Eu4Ir in I4_1/amd, tetragonal was studied in r2SCAN, where its optical dielectric constant (real part, 633 nm) equals -1.9 and its imaginary permittivity ε″ at 633 nm equals 11.
Within HSE06, K6Si2O7 in P2_1/c, monoclinic is found to have a computed lowest direct bandgap of 5.25 eV and a computed SOC-corrected band gap of 5.25 eV.
Within r2SCAN, LaFe3Al2 in P6/mmm, hexagonal is found to have a number of electrons in occupied 3p states per Al atom of 2.4 and an occupied Al 3p band center relative to the Fermi level of -2.92 eV.
Co3Ir in Pmmm, orthorhombic was studied in r2SCAN, where its ħω_p equals 6.29 eV, its r.m.s. Fermi speed equals 5.01 ×10⁵ m/s, its resistivity–mean free path product (ρλ) equals 7.19 ×10⁻¹⁶ Ω m², its minimum plasma frequency equals 5.83 eV, its maximum plasma energy ħω_p equals 6.69 eV and its resistivity–mean free path product along the best axis equals 6.23 ×10⁻¹⁶ Ω m².